With DFT (r2SCAN), we obtain for Ni12Sn3Sb [P4/mmm] a mean Bader basin volume (Ni) of 11.7 Å³, a mean Bader basin volume (Sn) of 14.8 Å³ and a mean Bader basin volume (Sb) of 16.0 Å³.
With r2SCAN+U, we obtain for KCeBr3 [C2/m] an energy above hull of 31 meV/atom and a density of 3.91 g/cm³.
With DFT (r2SCAN), we obtain for Ba3Zn2Ge3 [Cmcm] an interband ε2 (3 eV) of 16 and an interband ε2 (5 eV) of 5.9.
With DFT (r2SCAN), we obtain for Sr2RhPt3Ga4 [P-4m2] a formation energy of -0.92 eV/atom.